Calculated properties

D0c Pt3Al, Bi-on-Al substitution, 1 in 8
functional: r2SCAN meta-GGA
a-axis length: 5.533 Å
unit-cell edge length c: 7.889 Å
⟨dNN⟩ (dopant site, 12-fold coordination): 2.867 Å
per-atom volume change ΔV/V0: 2.304 %